First-principles data

| formula | system | method | remark | result |
|---|---|---|---|---|
| clean rutile SnO2(110) | ordered monolayer of the carboxylic acid C7H5F9O2 (R-COOH → RCOO* + H*, R = 1H,1H,2H,2H-perfluorohexyl, H* on a surface anion), 2.33 molecules per nm², 1 per cell | rev-vdW-DF2 | sensitive to the slab's thickness | number of gauche bonds in the tails 0 per cell; mean number of bonds to the surface 2 per molecule; mean bond length from the molecule's O to the surface's Sn 2.17 Å |
| bare Co(0001) | ordered monolayer of the carboxylic acid C12H22O2 (R-COOH → RCOO* + ½ H2, R = undec-10-enyl), 4.76 molecules per nm², 1 per cell | rev-vdW-DF2 | - | number of gauche bonds in the tails 0 per cell; mean number of bonds to the surface 2 per molecule; mean bond length from the molecule's O to the surface's Co 1.98 Å |
| clean Al(111) | ordered monolayer of the alkyne C20H38 (R-C≡CH → RCC* + ½ H2, R = octadecyl), 4.84 molecules per nm², 1 per cell | rev-vdW-DF2 | - | number of gauche bonds in the tails 0 per cell; mean number of bonds to the surface 2 per molecule; mean bond length from the molecule's C to the surface's Al 2.17 Å |
| clean Cu(100) | ordered monolayer of the phosphonic acid C12H24F3O3P (R-PO(OH)2 → RPO3H* + ½ H2, R = 12,12,12-trifluorododecyl), 3.16 molecules per nm², 1 per cell | rev-vdW-DF2 | - | number of gauche bonds in the tails 0 per cell; mean number of bonds to the surface 3 per molecule; mean bond length from the molecule's O to the surface's Cu 2.09 Å |